First-principles data

Crystal	Symmetry	Case	Method	Result	measured
BaCr2O4	P21/m, no. 11	-	r2SCAN+rVV10	net magnetic moment μ 0.00 μB/atom	-
NpPd2Si2	I4/mmm, no. 139	(112) surface plane	r²SCAN	H adsorption energy (r2SCAN) -0.44 eV; r²SCAN adsorption energy of CO -1.21 eV; r2SCAN adsorption energy of H relative to that of CO 0.76 eV	-
Fe15NiP64	C2, no. 5	-	r²SCAN	largest local moment 0.79 μB; volume magnetization μ_0M 0.00 T; magnetic energy difference ΔE = E_other − E_FM (lowest-energy other order) -5 meV per magnetic atom	-
rock-salt BaO	Fm-3m	-	r2SCAN+rVV10	D_calc 6.05 g/cc; cohesive energy 5.35 eV atom⁻¹	density = 5.992 g/cm³, cohesive energy = 984 kJ/mol (heats of formation)